DFT results

An O atom (bonded to 2 H, and to In of the surface) of intact adsorbed H2O on clean (110)-oriented InP surface (coverage 0.68 per nm²) was studied in PBEsol ΔSCF on r2SCAN+rVV10 geometries (remark: its lab check passed, but had no case like this), where its O 1s BE (vs. E_vac of the adsorbate-free surface, one-point calibration to experiment) equals 538.13 eV. The band of the Mo-F stretch of F bonded to Al and Mo (mixed with the Al-F stretch of F bonded to Al and Mo; the highest in wavenumber of 3 such; one mode per cell) at the reacting site after the step MoF6 → MoF5* + F* on clean Al(111) surface (1.1 nm² cell) was studied in r2SCAN+rVV10 (remark: the product may have lower forms), where its mean length of the bonds involved in the stretch equals 2.069 Å and its Cartesian harmonic force constant k coupling the two atoms along their bond equals 9.1 eV/Å². substitutional S at the Ni site 1.6 Å below the Ni/Si-terminated NiSi(010) surface (axes b < a < c) was studied in rev-vdW-DF2 (remark: this method missed its lab check on pure metals; metastable, as the impurity lies over 1 eV lower away from the site), where its E_f(S_Ni) referenced to H2S(g) − H2(g) and to FM bulk Ni equals 2.40 eV and its ΔE_seg (this site minus the equivalent site at 5.0 Å depth) equals -0.69 eV. An In atom (with a share of the trapped electrons; neighbours O at 2.09, 2.22, 2.26, 2.45 and 2.47 Å; nearest metal Zn at 2.65 Å; 5.4 Å from the defect) at an O vacancy holding one H (charge -1; as H on metal; the missing O was bonded to 1 Ga and 3 Zn; nearest metals Ga at 1.8 Å, Zn at 1.9 Å, Zn at 2.5 Å, Zn at 2.9 Å and Zn at 3.3 Å) in amorphous 2:1:3 indium-gallium-zinc oxide was studied in r²SCAN (remark: such values missed their lab check, which had only other elements; a learned potential made the glass; it may ionize in a larger cell; metals trap two of the electrons, and in HSE06 such forms are almost never as stable as charge +1), where its ¹¹⁵In quadrupolar coupling constant C_Q equals -377 MHz and its electric field gradient asymmetry parameter equals 0.89. Within RPBE//rev-vdW-DF2, the reaction Al(dmap)Cl2* → AlCl2* + dmap* on Al-terminated NiAl(100) (dmap: 1-dimethylamino-2-propoxide) (remark: only an estimate, as no saddle converged; further bonds break past the saddle) is found to have an activation barrier relative to the adsorbed reactant of 1.18 eV and a saddle-point energy with respect to the gaseous reactant of 0.16 eV. the reaction SiH3N(CH3)2* → SiH2N(CH3)2* + H* on Si-terminated C54-TiSi2(111) precovered with 13.2 F per nm² (1.36 nm² cell) was studied in optB88-vdW//rev-vdW-DF2 (remark: the same calculation in rev-vdW-DF2 missed its lab check on clean surfaces' barriers; the layer has a lower arrangement that the search missed; the barrier may be too high, as the path starts above the reactants' lowest state; the surface itself rearranges; counts from the reactant's rearranged layer; the top may be too high, as its layer is in a higher form than the reactant's; the search may have missed a lower arrangement of the layer; may include a further rebuilding of the surface; the layer is metastable; the clean surface's value is doubtful), where its ΔΔE_TS (covered − clean, each vs. gas phase) equals 0.50 eV. The etch reaction CoO(s) + 2 Hacnac(g) → Co(acnac)2(g) + H2O(g) (acnac = 4-iminopent-2-en-2-olate) of bulk solid phase of CoO (Fm-3m) was studied in RPBE//r2SCAN+rVV10 (remark: only r2SCAN+rVV10 has a lab check's verdict; another spin state is close in energy), where its net reaction energy per atom removed equals -0.91 eV. Within r2SCAN on HSE06 geometries, the Fe-Mg pair (Fe(Ga)–Mg(Ga)) in monoclinic Ga2O3 (charge 0, spin 2, on the Ga site with 6 O at a mean 2.00 Å and the Ga site with 6 O at a mean 2.00 Å, about C1 symmetry, nucleus: O with 2 Ga at 1.87 to 1.99 Å and 1 Fe at 1.89 Å, 1.89 Å from the atom with the most spin) (remark: in a test radical the isotropic part was over 25% off the all-electron value) is found to have a Fermi contact hyperfine coupling a_iso of ¹⁷O of -10.7 MHz and an A_dip(¹⁷O) (A∥ = A_iso + 2A_dip) of -2.54 MHz. a 3-atom Co cluster on bare bixbyite In2O3(111) (lowest form found, including any reaction with the surface) was studied in r2SCAN+rVV10 (remark: this method missed its lab check; it reacts with the surface, and a lower structure may well be missing; its magnetic state differs between methods), where its Eb/n relative to isolated adatoms (positive = attractive) equals 0.21 eV and its average binding energy per atom of the supported cluster, free-atom reference (positive = bound) equals 3.62 eV. An O atom (bonded to 1 In and 2 Ga at 1.85 to 2.20 Å) in indium gallium oxide (amorphous, 1 In per 5 Ga) (defect-free, quenched sample 7) was studied in r²SCAN (remark: such values missed their lab check; a learned potential made the glass), where its ¹⁷O C_Q equals 4.56 MHz and its electric field gradient asymmetry parameter equals 0.74. the reaction H2* → 2 H* on Si-terminated PtSi(011) (axes b < a < c) precovered with 12.7 Pt per nm² (1.58 nm² cell) was studied in RPBE//rev-vdW-DF2 (remark: the layer has a lower arrangement that the search missed; the surface itself rearranges; counts from the reactant's rearranged layer; the layer is metastable; the clean surface was searched harder than the layer; it binds differently on the clean surface), where its ΔΔE_TS (covered − clean, each vs. gas phase) equals -0.39 eV. The O-O pair (O(N)–O(N)) in c-BN (charge 0, Cs symmetry) was studied in HSE06 at r2SCAN's lattice, where its average distance to 3 neighbouring B atoms from the defect O whose closest B is nearer equals 1.477 Å and its average O–B bond length (3 bonds) for the defect O atom farther from its nearest B equals 1.537 Å. Within LAK + Landauer transport, the Mg-doped Σ7 (321)[-111] symmetric tilt grain boundary of bcc Mo (substituting for Mo, 5.38 solute atoms per nm²) (remark: the same calculation in r2SCAN missed its lab check on pure metals' clean boundaries; the solute changed the boundary's structure; may not be converged) is found to have a RA_doped − RA_clean of 0.318 fΩ m², a RA product of 1.12 fΩ m², a mean reflection coefficient for electrons of 56.2 % and a Landauer conductance per unit area of 0.5019 ×10¹⁵ S/m². Within HSE, O-site B (B(O)) in α-quartz GeO2 (remark: the host's gap may be too narrow) is found to have a (1+/1-) transition level below the conduction band of 1.19 eV. Within harmonic transition-state theory on RPBE//rev-vdW-DF2, the reaction CH3* → CH2* + H* on Si-terminated NbSi2(10-12) precovered with 7.8 CH3 per nm² (1.53 nm² cell) (remark: the surface itself rearranges; the layer rearranges into a higher form than its reference, and a lower one may exist; may include a further rebuilding of the surface) is found to have a log10 of the rate constant of the forward reaction in s⁻¹ at 200 °C of 5.6, a log10 of the rate constant of the forward reaction in s⁻¹ at 300 °C of 6.8 and a log10 of the rate constant of the forward reaction in s⁻¹ at 400 °C of 7.7. The reaction Si-C + CH3OH → Si-OCH3 + H-C of one molecule with one Si-C bond in Si40O40N18C10H14 model of amorphous SiOCN with 11 at.% hydrogen (at one 1.88 Å bond picked as typical, with the attacked Si bonded to 2 O, 1 N and 1 C, and the leaving C to 2 H and 2 Si at angles of 106°, 106° and 129° to the bond, at the transition state) was studied in r2SCAN+rVV10 (remark: the glass is a bond-switching model), where its imaginary frequency (rest of the glass fixed) equals 1022 1/cm, its r(Si_attacked–C_leaving) equals 2.16 Å, its d(Si–O) between the attacked atom and the O from the molecule equals 1.83 Å, its O–H distance (O from the molecule, H the transferred atom) equals 1.15 Å and its C···H distance (leaving atom to transferred atom) equals 1.42 Å.